DFT results

r2SCAN+D3(BJ) gives neutral S on the Se site (site 3 of 4) in Zn$_{3}$SSe$_{2}$ (space group Cm) (36-atom cell, chemical potentials of the pure elements) a defect formation energy of -0.4 eV. PBEsol gives a neutral Hf-site vacancy in Hf$_{2}$GaN (space group P6$_{3}$/mmc) (32-atom cell, chemical potentials of the pure elements) a defect formation energy of 3.1 eV. PBEsol gives a neutral Po-site vacancy in NiAs-type NiPo (32-site supercell, μ_Ni at the Ni-rich limit) a defect formation energy of 1.8 eV. PBEsol gives a neutral Pt-site vacancy in Ca$_{2}$PtPdSn$_{4}$ (space group Amm2) (32-atom cell, chemical potentials of the pure elements) a defect formation energy of 2.0 eV. MACE-MPA-0 (machine-learned potential) gives a neutral Ag vacancy in Pd6AgSb (space group P4/mmm) (32-atom cell, from the pure elements) a defect formation energy of 1.3 eV. MACE-MPA-0 (machine-learned potential) predicts that a neutral Li-site vacancy (site 3 of 3) in Li$_{2}$TaO$_{3}$ (space group C2/m) (36-atom cell, chemical potentials of the pure elements) has a defect formation energy of 1.0 eV. PBEsol gives a neutral N vacancy (site 2 of 3) in Ca2LaTaN4 (space group Pmn21) (32-atom cell, from the pure elements) a defect formation energy of 3.7 eV. PET-OMAD-S (machine-learned potential) predicts that a neutral Ga vacancy (next to 6 Ag, 5 Ga and 1 Zn) in Ag6ZnGa5 (space group C2/m) (36-atom cell, from the pure elements) (remark: doubtful: it relaxed to a cell whose proportions differ from the given one's by over 8%) has a defect formation energy of 0.5 eV. HSE06 gives neutral Pd on the In site in RhPd$_{2}$In$_{4}$ (space group I4/mmm) (28-atom cell, chemical potentials of the pure elements) (remark: doubtful: it includes the strain energy of another functional's geometry) a defect formation energy of -0.2 eV. r2SCAN+rVV10 predicts that a neutral Ca-site vacancy (next to 9 Ca and 3 La) in Ca$_{3}$La$_{2}$ (space group R$\bar{3}$m) (35-site supercell, μ_Ca at the Ca-rich limit) has a defect formation energy of 1.3 eV. HSE06 gives a neutral Co-site vacancy (next to 6 Al and 2 Ga) in Co$_{6}$GaAl$_{5}$ (space group Cmmm) (36-atom cell, chemical potentials of the pure elements) (remark: doubtful: it includes the strain energy of another functional's geometry) a defect formation energy of 0.8 eV. PBEsol gives a neutral Zn-site vacancy in NiCuZnAl (space group P4mm) (32-atom cell, chemical potentials of the pure elements) a defect formation energy of 1.6 eV. PBEsol predicts that a neutral native Y interstitial in Y$_{3}$Au$_{2}$Ga (space group P4/mmm) (24-atom cell, chemical potentials of the pure elements) has a defect formation energy of 3.9 eV. PET-OMAD-S (machine-learned potential) gives a neutral P-site vacancy (site 4 of 4) in ordered Hf$_{0.25}$Zr$_{0.75}$P (space group P3m1) (32-atom cell, chemical potentials of the pure elements) a defect formation energy of 3.8 eV. HSE06 gives neutral Ge on the Si site in ordered Mn$_{5}$Ge$_{1.5}$Si$_{1.5}$ (space group P$\bar{6}$2m) (32-atom cell, chemical potentials of the pure elements) (remark: doubtful: it includes the strain energy of another functional's geometry) a defect formation energy of 0.4 eV. rMS-RPBEl gives a neutral Si-site vacancy in Y$_{3}$AuAl$_{3}$Si$_{2}$ (space group P31m) (27-atom cell, chemical potentials of the pure elements) (remark: doubtful: it includes the strain energy of another functional's geometry) a defect formation energy of 1.8 eV. MACE-MPA-0 (machine-learned potential) gives neutral Nb on the Ru site (next to 8 Nb and 6 Ru) in Nb$_{4}$Ru$_{5}$Zn (space group P4/mmm) (40-atom cell, chemical potentials of the pure elements) a defect formation energy of -0.2 eV. rev-vdW-DF2 predicts that a neutral native As interstitial in ordered AlAs$_{0.25}$Sb$_{0.75}$ (space group I$\bar{4}$2m) (32-atom cell, chemical potentials of the pure elements) (remark: doubtful: it includes the strain energy of another functional's geometry) has a defect formation energy of 2.5 eV. LDA predicts that a neutral Br-site vacancy in KNaTeBr$_{6}$ (space group P312) (27-atom cell, chemical potentials of the pure elements) (remark: doubtful: it includes the strain energy of another functional's geometry) has a defect formation energy of 2.0 eV. r2SCAN+D3(BJ) gives a neutral O interstitial in Zr4SnPN2 (space group P-6m2) (32-atom cell, from the pure elements) a defect formation energy of -2.6 eV. r2SCAN gives a neutral C interstitial defect in Ca$_{2}$ZnGa$_{7}$ (space group P$\bar{4}$m2) (30-atom cell, chemical potentials of the pure elements) a defect formation energy of 2.7 eV. SG4 gives a neutral Se-on-Pb antisite (next to 6 Se) in Pb3Sn2SSe4 (space group I4/mmm) (30-atom cell, from the pure elements) a defect formation energy of 2.0 eV. r2SCAN predicts that a neutral P-site vacancy in BaPdP (space group P$\bar{6}$m2) (24-atom cell, chemical potentials of the pure elements) (remark: doubtful) has a defect formation energy of 2.3 eV. PBEsol gives a neutral In-site vacancy (site 1 of 2) in Pd$_{3}$InAs (space group P1) (30-atom cell, chemical potentials of the pure elements) a defect formation energy of 2.0 eV.